Na$_{3}$Li$_{2}$TlI$_{6}$ (C2/m) was studied in r2SCAN+rVV10, where its Tl 6s electron count per atom (filled states) equals 2.0, its DOS-weighted average of E − E$_{VBM}$ over occupied Tl 6s states equals -3.88 eV, its Tl 6p electron count per atom (filled states) equals 1.1, its I 5p electron count per atom (filled states) equals 5.6 and its DOS-weighted average of E − E$_{VBM}$ over occupied I 5p states equals -1.80 eV.

Within DFT-r2SCAN, Y$_{2}$Ti$_{3}$Si$_{4}$ (P2$_{1}$/c) is found to have an Y 4d electron count per atom (filled states) of 2.3, a barycentre of the filled part of the Y 4d band referenced to the Fermi energy of -2.39 eV, a Ti 3d electron count per atom (filled states) of 2.9, a barycentre of the filled part of the Ti 3d band referenced to the Fermi energy of -1.49 eV, a Si 3p electron count per atom (filled states) of 3.1 and a barycentre of the filled part of the Si 3p band referenced to the Fermi energy of -2.75 eV.

Ti$_{4}$CSb$_{2}$ (Pbam) was studied in DFT-r2SCAN, where its Ti 3d electron count per atom (filled states) equals 3.0, its barycentre of the filled part of the Ti 3d band referenced to the Fermi energy equals -2.00 eV, its C 2p electron count per atom (filled states) equals 3.4, its barycentre of the filled part of the C 2p band referenced to the Fermi energy equals -3.69 eV, its Sb 5s electron count per atom (filled states) equals 1.6 and its barycentre of the filled part of the Sb 5s band referenced to the Fermi energy equals -10.27 eV.

Rb2K2ZnSb2 (R-3m) was studied in r2SCAN+rVV10, where its Rb 4p electron count per atom (filled states) equals 6.0, its DOS-weighted average of E − E$_{VBM}$ over occupied Rb 4p states equals -11.90 eV, its K 3p electron count per atom (filled states) equals 6.0, its DOS-weighted average of E − E$_{VBM}$ over occupied K 3p states equals -14.50 eV, its Zn 3d electron count per atom (filled states) equals 10 and its DOS-weighted average of E − E$_{VBM}$ over occupied Zn 3d states equals -6.82 eV.

NiV(BO$_{3}$)$_{2}$ (P$\bar{1}$) was studied in r2SCAN+U, where its O 2p electron count per atom (filled states) equals 5.0 and its DOS-weighted average of E − E$_{VBM}$ over occupied O 2p states equals -4.01 eV.

Co3GeN (Cmcm) was studied in DFT-r2SCAN, where its N 2p electron count per atom (filled states) equals 4.2 and its barycentre of the filled part of the N 2p band referenced to the Fermi energy equals -6.54 eV.

Within DFT-r2SCAN, La$_{2}$Zn$_{7}$Ge (P$\bar{4}$m2) is found to have a Ge 4s electron count per atom (filled states) of 1.6, a barycentre of the filled part of the Ge 4s band referenced to the Fermi energy of -8.62 eV, a Ge 4p electron count per atom (filled states) of 3.6 and a barycentre of the filled part of the Ge 4p band referenced to the Fermi energy of -2.98 eV.

Within r2SCAN+rVV10, C$_{12}$H$_{14}$FeN$_{2}$O$_{2}$S$_{2}$ (P$\bar{1}$) is found to have a N 2p electron count per atom (filled states) of 3.2, a DOS-weighted average of E − E$_{VBM}$ over occupied N 2p states of -5.99 eV, a H 1s electron count per atom (filled states) of 0.7, a DOS-weighted average of E − E$_{VBM}$ over occupied H 1s states of -6.57 eV, a Fe 3d electron count per atom (filled states) of 6.7 and a DOS-weighted average of E − E$_{VBM}$ over occupied Fe 3d states of -2.51 eV.